Simulation summary

We ran LAK on r²SCAN geometries on a Zn atom (bonded to 5 O; to 4 O without the defect; 3.47 Å from the defect) at an O vacancy holding one H (charge -1; as H on metal; the missing O was bonded to 2 In and 2 Zn; nearest metals Zn at 1.9 Å, In at 2.0 Å, In at 2.5 Å, Zn at 2.8 Å and In at 3.5 Å) in InGaZnO4 (amorphous, quench rate = 270 K/ps) (remark: such values missed their lab check; a learned potential made the glass; metals trap two of the electrons, and in HSE06 such forms are almost never as stable as charge +1; includes a lasting rearrangement of the glass) and found that its ⁶⁷Zn quadrupolar coupling constant C_Q is 22.7 MHz.